Simulation summary

monoclinic HfO2 [P21/c], chromium on the hafnium site (Cr_Hf), defect charge -1, spin moment 3 μB, concentration 1·10²⁰ cm⁻³, neglecting scattering by free electrons and holes / PBEsol (partly with r²SCAN force constants) + T-matrix and Boltzmann transport (remark: the same calculation in r2SCAN missed its lab check on dopants that give free carriers; the defect's scattering is probably a little low; leaves out scattering by the defect's spin or reorientation; the host's anharmonic force constants fit less well than usual) / mean phonon-defect scattering rate (1.5 THz): 1.6 ns⁻¹ / mean phonon-defect scattering rate (2 THz): 5.1 ns⁻¹ / mean phonon-defect scattering rate (3 THz): 30 ns⁻¹ / mean phonon-defect scattering rate (4 THz): 57 ns⁻¹ / mean phonon-defect scattering rate (6 THz): 63 ns⁻¹ / mean phonon-defect scattering rate (8 THz): 110 ns⁻¹
bare (-111)-oriented monoclinic ZrO2 surface, ordered monolayer of the sulfonic acid C4H10O3S (R-SO3H → RSO3* + H*, R = butyl, H* on a surface anion), 4.51 molecules/nm², 2 per cell / BEEF-vdW on rev-vdW-DF2 geometries (remark: not checked against measurements) / reaction energy per molecule (from the uncoated surface and the gas, negative if favourable): -1.97 eV
polar orthorhombic (Pca21) HfO2 with Sn on 6.25% of the cation sites, Hf30Sn2O64 SQS (one configuration), (111) film strained biaxially by -2%, collective polarization reversal with role reversal of polar and spacer layers / DFT (PBEsol) (remark: not checked against measurements) / energy of the reversed state relative to the start, with the dopants left in place: 0.0 meV per formula unit / spontaneous polarization (half the charge switched along c): 57.4 μC/cm²
heavily tellurium-doped β-Ga2O3 (C2/m) with dopants occupying 4.17% of the gallium sites (1.6×10²¹ atoms/cm³), ordered array of neutral impurities, 6 nearest-neighbor O, pure host's r2SCAN lattice, local symmetry Cs, spin-orbit coupling neglected / r2SCAN meta-GGA (remark: not checked against measurements; another form is close in energy, and other methods may prefer it) / shift of the valence band edge on doping (aligned at the host's cores): -0.032 eV / spectral weight kept by the valence band edge: 93 % / share of the valence band edge on Te: 0.1 % / spin splitting of the valence band edge (minority minus majority): 0.013 eV
a Ge vacancy near the interface of pseudomorphic Si0.5Ge0.5 on Si(001), 2.1 Å into the Si0.5Ge0.5 from interface 1, at a site bonded to 4 Si, Fermi level at the VBM of Si0.5Ge0.5, against Ge / r2SCAN meta-GGA (remark: one site in one model; a nearby site is lower; a lower state of another sort isn't counted; not converged with the cell's size; not checked against measurements) / formation energy (charge -2): 3.75 eV
clean (110) surface of tungsten, Cl atom (bonded to Zr, and to 3 W of the surface) of intact adsorbed ZrCl4, adsorbate coverage of 0.88 per nm² / r²SCAN+rVV10 (remark: partly dissociated, with a bond stretched by over 18%) / bond length Cl-Zr: 2.94 Å / shortest bond length Cl-W (to the surface): 2.57 Å / longest bond length Cl-W (to the surface): 2.76 Å / height above the adsorbate-free surface's top heavy atom: 2.0 Å
reconstructed hydroxylated tetragonal SrTiO3(001) with SrO termination, μ2-OH bridging two Sr plus lattice OH, after substitution of 3.3 OH/nm² by Br, 1.21 nm^2 surface supercell / r²SCAN+rVV10 (remark: from a provisional projection) / mean ICOHP of the intact back bonds to O before the modification (surface Sr bonded to 1 Br of the added atoms): -0.72 eV / mean ICOHP of the intact back bonds to O after the modification (surface Sr bonded to 1 Br of the added atoms): -0.70 eV
gas-phase ligand exchange between RhCl(CO)2 and GeH4 to form RhH(CO)2 and GeH3Cl / transition-state theory with Eckart tunneling on PBE0-D3(BJ)//ωB97X-D3(BJ) (remark: not checked against measurements; overstated, as the saddle lies below the reactants) / log10 of the rate constant in cm³ molecule⁻¹ s⁻¹ (100 °C, high-pressure limit): -11.2 / log10 of the rate constant in cm³ molecule⁻¹ s⁻¹ (200 °C, high-pressure limit): -10.8 / log10 of the rate constant in cm³ molecule⁻¹ s⁻¹ (300 °C, high-pressure limit): -11.0 / log10 of the rate constant in cm³ molecule⁻¹ s⁻¹ (400 °C, high-pressure limit): -11.2